crystal	case	functional	remark	result
initially bare α-Al2O3(0001), after adsorbing 5.1 HF per nm²	1.37 nm² cell	r2SCAN+rVV10	a rebuilt layer, which a real surface needn't reach; from a provisional projection	ICOHP(F-Al), mean for added F bonded to 1 Al -7.72 eV; average F–Al ICOBI of added F atoms coordinated to 1 Al 0.64
AlN(10-10), with one NH2 on each top Al and one H on each top N, after adsorbing 6.5 HF per nm²	0.93 nm² cell	r2SCAN+rVV10	from a provisional projection	ICOHP(F-Al), mean for added F bonded to 1 Al -7.46 eV; average F–Al ICOBI of added F atoms coordinated to 1 Al 0.58
RuAl (110) surface, bare before adsorption, with 12.0 × 10¹⁴ F atoms/cm² adsorbed	1.00 nm² cell	r2SCAN+rVV10	a rebuilt layer, which a real surface needn't reach; from a provisional projection; r2SCAN+rVV10's magnetism here may be an artefact	ICOHP(F-Al), mean for added F bonded to 2 Al -4.63 eV; average F–Al ICOBI of added F atoms coordinated to 2 Al 0.37
initially clean Al(100) after adsorption of 18.9 F atoms per nm²	1.27 nm² cell	r2SCAN+rVV10	a rebuilt layer, which a real surface needn't reach; from a provisional projection	average ICOHP(F–Al) (added F bound to 2 Al, one or more of which sit over 0.6 Å above it) -4.93 eV; average F-Al bond order (ICOBI) for added F bonded to 2 Al (at least one of them more than 0.6 Å above the F) 0.36